Calculated properties

The aluminum recoil atom in AlF$_3$ (aluminum fluoride) (α-AlF$_3$ (176 atoms, 0 K), recoil from a site with 6 F neighbours, about 3° from [10-10], 40° from the closest bond, line passing 1.1 Å from the F atom 1.4 Å along the path, one MD trajectory after a 81 eV kick) was studied in r2SCAN molecular dynamics, where its number of surviving interstitials, off-site atoms and antisites equals 8, its N$_{repl}$ (same-species replacements) equals 3 and its final distance of the primary recoil atom from its original lattice site equals 4.4 angstrom.